DFT results

optB88-vdW//r2SCAN+rVV10 run on amorphous SiO2 with Si-bound CH3 groups at an areal density of 4.1 nm⁻², reaction Mo(CO)6 → Mo(CO)5* + CO, in-plane cell area 1.45 nm² (remark: not checked against measurements; may include the release of crowding strain; one patch of a glass that a learned potential made; the slab may have a lower form) finished: reaction energy to the adsorbed products, relative to the separated reactants = 0.29 eV, overall reaction energy, separated reactants to separated products = 0.57 eV, energy required to desorb the gaseous product = 0.28 eV
r2SCAN+rVV10 run on bare Ru(0001), reaction SiMe2Cl2 → SiC2H6* + Cl* + Cl* (SiMe2Cl2 = dichlorodimethylsilane), 1.01 nm² cell (remark: not checked against measurements) finished: energy of the adsorbed products relative to the separated reactants, with surface annealing = -3.36 eV